First-principles data

Calculations on ScNb4C4 [I4/m, No. 87] with r²SCAN yield a N(EF) of 0.20 per eV per atom.
With r²SCAN, we obtain for Ca2Pd6B [Fm-3m, No. 225] a N(EF) of 0.21 per eV per atom.
With r2SCAN+rVV10, we obtain for Y5SbTe4 [I4/mmm, No. 139] a N(EF) of 0.45 per eV per atom.
With r²SCAN, we obtain for Ba2Pt4InGa3 [P-4m2, No. 115] a N(EF) of 0.48 per eV per atom.
Calculations on ScRh4B4 [P4_2/nmc, No. 137] with r²SCAN yield a N(EF) of 0.48 per eV per atom.
With r²SCAN, we obtain for Sc3Zn4Al2 [C2/m, No. 12] a N(EF) of 0.54 per eV per atom.
Calculations on Ti3Rh [Pm-3n, No. 223] with r²SCAN yield a N(EF) of 0.96 per eV per atom.
With r²SCAN, we obtain for Pt8InAl2 [C2/m, No. 12] a N(EF) of 0.57 per eV per atom.
With r²SCAN, we obtain for Sc3HfZr [C2/m] a N(EF) of 1.33 per eV per atom.
With r²SCAN, we obtain for BaCa2Ga2Al2 [R-3m, No. 166] a N(EF) of 0.47 per eV per atom.
With r²SCAN, we obtain for La4Ge2C [Cmce, No. 64] a N(EF) of 0.077 per eV per atom.
Calculations on Rh5Zn4Sn [P4/mmm, No. 123] with r²SCAN yield a N(EF) of 0.30 per eV per atom.
With r²SCAN, we obtain for Mg5In4Ga2 [Pbam, No. 55] a N(EF) of 0.32 per eV per atom.
With r²SCAN, we obtain for NbFe4Co [F-43m, No. 216] a N(EF) of 1.05 per eV per atom.
With r²SCAN, we obtain for Fe2IrPd [Pmmm] a N(EF) of 0.56 per eV per atom.
With r²SCAN, we obtain for Ni2RuAl3 [P4/mmm, No. 123] a N(EF) of 0.32 per eV per atom.
With r²SCAN, we obtain for Ta2NbZn [P2_1/m, No. 11] a N(EF) of 0.88 per eV per atom.
With r²SCAN, we obtain for YMg3Zn8 [R3m, No. 160] a N(EF) of 0.30 per eV per atom.
Calculations on Ta3Nb2Mo [P2_1/m, No. 11] with r²SCAN yield a N(EF) of 1.00 per eV per atom.
With r2SCAN+rVV10, we obtain for Ba19In9N9 [C2/m] a N(EF) of 0.31 per eV per atom.
With r²SCAN, we obtain for Cr2IrC [R3m, No. 160] a N(EF) of 0.69 per eV per atom.
With r²SCAN, we obtain for tau-Ni20AlB14 a N(EF) of 0.62 per eV per atom.
Calculations on Sc9MgIn2 [P4/mmm, No. 123] with r²SCAN yield a N(EF) of 0.78 per eV per atom.
Calculations on CsTlPb [Cm] with r²SCAN yield a N(EF) of 0.39 per eV per atom.